| crystal | space group | case | theory | remark | relative energy vs. P63mc ordering [meV atom⁻¹] |
|---|---|---|---|---|---|
| ordered GaTe0.5S0.5 | P-6m2 | P3m1 order with 0% unlike pairs | r2SCAN+D3(BJ) | doubtful: a label or description may not fit the structure that was computed | -0.362 |
| ordered GaTe0.5Se0.5 | P-6m2 | - | PBEsol+D3 | doubtful: it includes the strain energy of another functional's geometry | 4.498 |
| SrCaNI | P-6m2 | P3m1 order with 100% unlike pairs | r2SCAN | - | 0.323 |
| GaAl2Sb3 | P3m1 | P3m1 order with 33% unlike pairs | LDA | doubtful: it includes the strain energy of another functional's geometry | -0.180 |
| ordered Ta0.5Nb0.5Co2 | P-6m2 | - | HSE06 | doubtful: it includes the strain energy of another functional's geometry | 0.028 |
| HfTiAsSb | P3m1 | P3m1 order with 25% unlike pairs | r2SCAN+rVV10 | doubtful: it includes the strain energy of another functional's geometry | -64.41 |
| VCrGaC | P3m1 | P3m1 order with 17% unlike pairs | OFR2 | doubtful: it includes the strain energy of another functional's geometry | -0.007 |
| ordered GaSb0.25As0.75 | Cmc21 | - | PET-OMat-S+D3(BJ) (machine-learned potential) | - | 2.464 |